[HSE06 on r²SCAN geometries] low-density amorphous InGaZnO4 (5.24 g/cm³), O atom (bonded to 2 In, 1 Ga and 1 Zn; 3.60 Å from the defect) at an O vacancy holding one H (charge +1; as H on metal; the missing O was bonded to 2 In and 2 Zn; nearest metals In at 2.2 Å, Zn at 2.3 Å, Zn at 3.2 Å, In at 3.3 Å and Ga at 3.5 Å) (remark: such values missed their lab check; a learned potential made the glass; includes a lasting rearrangement of the glass; the sign means little, as η is near 1): ¹⁷O quadrupole coupling constant (C_Q) = 1.75 MHz
[HSE06 on r²SCAN geometries] amorphous In-Ga-Zn-O (In:Ga:Zn = 3:1:1), O atom (bonded to 4 In at 2.16 to 2.29 Å), defect-free, melt-quenched sample 4 (remark: such values missed their lab check; a learned potential made the glass): ¹⁷O quadrupole coupling constant (C_Q) = 1.99 MHz